Simulation summary

crystal	symmetry	system	theory	remark	result
tantalum triselenide	P21/m	nanosheet, thickness 1 layer	rev-vdW-DF2	-	DOS within ~0.2 eV of EF 0.123 states/eV per atom
Co2Sc2Si (100) surface	Immm	slab thickness = 5.6 Å	r2SCAN	-	electron work function 3.7 eV
Ru2PtGa3	P4/mmm	neutral Ga vacancy (next to 6 Ga, 4 Pt and 4 Ru), 24-atom cell, from the pure elements	r2SCAN	-	formation enthalpy 2.2 eV
Al5Ga5CdO16	Cm	-	HISS	-	calculated largest spacing between adjacent energy levels near the Fermi level 5.389 eV; calculated electronic gap between occupied and empty levels 5.389 eV
K3Ag3Sb2	R-3m	Bi substituting for Sb, 1 in 8	PBEsol	-	calculated largest spacing between adjacent energy levels near the Fermi level 1.072 eV; calculated electronic gap between occupied and empty levels 1.072 eV
Co5W (10-10) surface	P-62m	slab thickness = 3.8 Å	HSE06	doubtful: the cells may be in different spin or electronic states, so their differences needn't come from the stated change	DOS within ~0.2 eV of EF 0.189 states/eV per atom; spin polarisation in the vicinity of the Fermi level -17.03 %; largest local spin magnetic moment μ_spin 2.285 μB
La2FeAlO6	C2/m	Si substituting for Al, 1 in 4	PBEsol	not the ground state	total spin magnetic moment of the cell 19 μB; largest local spin magnetic moment μ_spin 3.776 μB
Ni9PdMn2	P4/mmm	-	SevenNet-l3i5 (machine-learned potential)	-	GH 65.96 GPa; polycrystalline Young's modulus (Hill) 175.4 GPa; elastic stiffness coefficient c11 229.3 GPa; elastic stiffness coefficient c12 151.9 GPa; elastic stiffness coefficient c13 142.6 GPa; elastic stiffness coefficient c33 214.2 GPa